DFT results

At the r2SCAN+rVV10 level, an a-HfO2 surface after ligand exchange of 1.7 OH/nm² by Cl, starting from 6.7 OH/nm² (1.20 nm² slab cell) (remark: a rebuilt layer, which a real surface needn't reach; one patch of a glass that a learned potential made) shows a mean net atomic charge (Bader) before modification, surface Hf that gains 1 added Cl neighbours of 2.72 e, a mean atoms-in-molecules (AIM) Bader charge after the modification for surface Hf having 1 added Cl in its coordination shell of 2.71 e, a mean Hf–O back-bond length before modification, for back bonds that stay intact, surface Hf bonded to 1 of the added Cl of 2.121 Å and a mean Hf–O back-bond length after modification, intact back bonds of surface Hf bonded to 1 added Cl of 2.152 Å.